Compound  Space group  Theory  Result  measured
Hf2WMoN4  C2/m, #12  PET-OMat-S (machine-learned potential)  bulk modulus 291 GPa  -
GeBi2Te4  R3m, #160  rVV10  lattice constant a 4.423 Å; lattice constant c 42.33 Å; density 6.955 g/cm³; mean distance to the nearest neighbour 3.075 Å  GeBi2Te4 (trigonal, R-3m): density = 7.512 g/cm³ (X-ray density)